Simulation summary

Crystal	System	Method	Remark	¹⁷O C_Q [MHz]
amorphous phase of InGaZnO4 (270 K/ps quench)	O atom (bonded to 1 In and 3 Zn; 2.47 Å from the defect) at interstitial H (charge -1; as H on metal; nearest metals Ga at 1.7 Å, Zn at 1.8 Å, Zn at 2.6 Å, In at 3.0 Å and Ga at 3.1 Å)	HSE06 on r2SCAN geometries	such values missed their lab check; a learned potential made the glass; usually not the lowest form at this charge	-2.55